DFT results

At the PBEsol level, orthorhombic Mg3CoF8 (space group Cmmm, orthorhombic) (+2% biaxial strain in the (100) plane) shows a lattice constant a of 6.493 Å, a lattice constant b of 6.700 Å, a lattice constant c of 6.281 Å, a density of 3.450 g/cm³, a mean distance to the nearest neighbour of 2.003 Å and a shortest distance from F to its first shell of neighbours of 1.977 Å. According to r2SCAN+rVV10, tetragonal Rb2Sn2H5Br (space group P4/mmm, tetragonal) (at 1 GPa) (remark: doubtful) has a density of states within about 0.2 eV of the Fermi level of 0.063 states/eV per atom.